DFT results

Formula, Symmetry, System, Theory, Remark, Result
La2Fe2Al2C, C2/m, "(010) surface, 4.2 Å film", r2SCAN+rVV10, -, E_vac − E_F 3.40 eV
WSeTe, Pmmn, "Se_{Te}^{0}, 24 atoms per supercell, pure elements as reference", vdW-DF3-opt2, doubtful: it includes the strain energy of another functional's geometry, E_form -0.76 eV
V4SbSe8, F-43m, -, r2SCAN meta-GGA, -, volume per atom 22.9 Å^3/atom
Pt4B, R-3m, -, r2SCAN+SOC, -, mean density of states in a window of roughly ±0.2 eV centred on E_F 0.602 states/eV per atom
ordered Mg0.75Zn0.25O, P-43m, "Vac_{Zn}^{0}, 32 atoms per supercell, pure elements as reference", SOGGA11, -, E_form 5.24 eV
TiYGe, I4/mmm, "(100) surface plane, 4.0 Å slab", DFT (PBEsol), -, specific surface energy 1.61 J/m2
Sn2PbTe3, Immm, "(100) surface plane, 6.7 Å slab", DFT (PBEsol), -, specific surface energy 0.46 J/m2
SnCdCu2Te4, I-42m, "Mg_{Cu}, 1 in every 8 substituted", r2SCAN meta-GGA, -, ΔE_sub -1.05 eV
Ni4PtFe3, P-1, -, DFT (PBEsol), -, net magnetization 1.39 Bohr magnetons per atom
HCoOCl, P63mc, "(11-20) surface plane, 8.2 Å slab", HISS, -, valence band maximum below the vacuum level 8.37 eV
NiIrSrSb2, -, "slab model of the (100) surface, approximately 11 Å thick, indexed in the ordered unit cell, with Ru on the outermost Ir sites", HSE06 hybrid DFT, -, theoretical bandgap 0.00 eV
PtRh2Ru, I4/mmm, "(100) surface plane, 9.5 Å slab", OFR2, -, mean density of states in a window of roughly ±0.2 eV centred on E_F 1.360 states/eV per atom
ZrHf4CN4, I4mm, "S_{N} (site 1 of 4), 1 in every 20 substituted", r2SCAN meta-GGA, -, mean density of states in a window of roughly ±0.4 eV centred on E_F 0.260 states/eV per atom
Pt5Rh, P4/mmm, "(110) surface plane, 3.9 Å slab", HSE06 hybrid DFT, doubtful: it includes the strain energy of another functional's geometry, specific surface energy 2.14 J/m2
VZrHfS6, -, "Cr_{V} in a sheet, 1 in every 4 substituted", DFT (PBEsol), -, unit-cell parameter a 6.035 Å; distance between the outermost atomic planes 2.913 Å; mean dopant-site bond length (CN = 6) 2.404 Å; relative variation of the area per atom -0.003 %
TiRuSi, Pnma, "Hf substituting for Ti, 1 in 8", HSE06 hybrid DFT, -, ΔE_sub -0.12 eV